DFT results

Crystal & Space group & System & Functional & Remark & Formation energy from the elements [eV/atom] & measured \\
\hline
CuAgHgSnS2Se2 & P1 & - & DFT (LDA) & doubtful: it includes the strain energy of another functional's geometry & -0.27 & - \\
In3As2P & Cmc21 & - & PET-OMat-S+D3(BJ) (machine-learned potential) & - & -0.17 & - \\
Zn$_4$FeSc$_5$ & P4/mmm & - & SevenNet-l3i5 (machine-learned potential) & - & -0.34 & - \\
OsLi$_2$Cl$_6$ & R$\bar{3}$ & atomically thin sheet, layer count 1 & DFT-r2SCAN & doubtful: it includes the strain energy of another functional's geometry & -1.26 & - \\
Al$_3$AgSc$_3$Ge$_2$ & P$\bar{6}$2m & - & PET-OMat-S (machine-learned potential) & - & -0.58 & - \\
orthorhombic-II HfO$_2$ & - & - & DFT-r2SCAN & - & -3.81 & HfO2 (phase not stated): formation enthalpy = -3.8476 eV/atom \\
Co$_4$MoNbTi$_6$ & I4/mmm & - & DFT (LDA) & doubtful: it includes the strain energy of another functional's geometry & -0.30 & - \\
VTlCs$_2$Se$_4$ & I$\bar{4}$2m & - & DFT (LDA) & doubtful: it includes the strain energy of another functional's geometry & -0.84 & - \\
gold bismuth telluride AuBi₂Te & R3̄m & - & DFT-r2SCAN & - & -0.05 & - \\
Cs4Se2Te3S & P1 & - & DFT-PBEsol & - & -0.76 & - \\
YScZnIn & P42/mmc & - & r²SCAN+SOC & - & -0.47 & - \\
HgZnBa$_4$AsP$_3$ & P1 & - & DFT-r2SCAN & doubtful: it includes the strain energy of another functional's geometry & -1.04 & - \\
Al10As5P3Sb2 & Pm & - & DFT-r2SCAN & doubtful: it includes the strain energy of another functional's geometry & -0.24 & - \\
PtRuZr$_2$Ge$_2$ & Pmc2$_1$ & - & PET-OMat-S (machine-learned potential) & - & -0.86 & - \\
Cs3As & P63cm & - & SG4 & - & -0.23 & - \\
MnPtSe2S2 & P2/m & - & SCAN+rVV10 & not the ground state & -0.61 & - \\